Computed values

monoclinic (P21/c) HfO2 where Y and Ti occupy 12.5% and 6.25% of the cation sites and compensating vacancies occupy 3.12% of the O sites, σ = 0, single SQS configuration, Hf26Y4Ti2O62 | DFT-PBEsol (remark: not checked against measurements) | mean high-frequency relative permittivity: 4.90
Hf0.5Zr0.5O2 with the monoclinic P21/c structure and 6.25% cationic substitution by Sn, σ = 0, single SQS configuration, Hf15Zr15Sn2O64 | DFT-PBEsol (remark: not checked against measurements) | mean high-frequency relative permittivity: 5.12
P42/nmc-phase ZrO2 with 12.5% La and 6.25% Ti cation substitution, compensated by vacancies on 3.12% of the O sites, σ = 0, single SQS configuration, Zr26La4Ti2O62 | DFT-HSE06 (remark: not checked against measurements; the tetragonal cell is distorted, and is tetragonal only on average) | mean high-frequency relative permittivity: 4.65
ZrO2 with the monoclinic P21/c structure and 6.25% cationic substitution by Te, σ = 0, single SQS configuration, Zr30Te2O64 | DFT-r2SCAN (remark: not checked against measurements) | mean high-frequency relative permittivity: 4.96
tetragonal (P42/nmc) Hf0.5Zr0.5O2 co-doped with 6.25 at.% Al and 6.25 at.% Ta (cation basis), epitaxial constraint: polar phase (001), biaxial strain +2%, orientation of lowest energy for this phase, 1 SQS, Hf14Zr14Al2Ta2O64 | DFT (LDA) (remark: not checked against measurements; the tetragonal cell is distorted, and is tetragonal only on average) | mean high-frequency relative permittivity: 5.17
B-doped, O-deficient tetragonal Hf0.5Zr0.5O2 (P42/nmc) with B on 6.25% of cation sites and compensating vacancies on 1.56% of O sites, σ = 0, single SQS configuration, Hf15Zr15B2O63 | r2SCAN+rVV10 (remark: not checked against measurements; the tetragonal cell is distorted, and is tetragonal only on average) | mean high-frequency relative permittivity: 4.77
HfO2:Co (3.12 cat%) in the monoclinic P21/c phase with compensating V_O on 1.56% of sites, σ = 0, single SQS configuration, Hf31CoO63 | DFT-HSE06 (remark: not checked against measurements) | mean high-frequency relative permittivity: 4.24
monoclinic (P21/c) HfO2 with Sn on 12.5% of the cation sites, stress-free, one quasi-random Hf28Sn4O64 cell | DFT-r2SCAN (remark: not checked against measurements) | mean high-frequency relative permittivity: 4.53
tetragonal (P42/nmc) ZrO2 with Ba on 3.12% of the cation sites and compensating vacancies on 1.56% of the O sites, clamped to the polar phase's (111) plane at -3% biaxial strain, in its own lowest orientation, one quasi-random Zr31BaO63 cell | DFT-PBEsol (remark: not checked against measurements; the tetragonal cell is distorted, and is tetragonal only on average) | mean high-frequency relative permittivity: 5.33
Hf0.5Zr0.5O2 with the monoclinic P21/c structure and 3.12% cationic substitution by Si, σ = 0, single SQS configuration, Zr16Hf15SiO64 | DFT-HSE06 (remark: not checked against measurements) | mean high-frequency relative permittivity: 4.36
monoclinic (P21/c) HfO2 with Gd on 6.25% of cation sites and F on 3.12% of anion sites, σ = 0, single SQS configuration, Hf30Gd2O62F2 | DFT-PBEsol (remark: not checked against measurements) | mean high-frequency relative permittivity: 4.85
t-Hf0.5Zr0.5O2 (P42/nmc), epitaxial constraint: polar phase (011), biaxial strain 0%, orientation of lowest energy for this phase, 1 SQS, Hf16Zr16O64 | DFT-r2SCAN (remark: not checked against measurements) | mean high-frequency relative permittivity: 4.89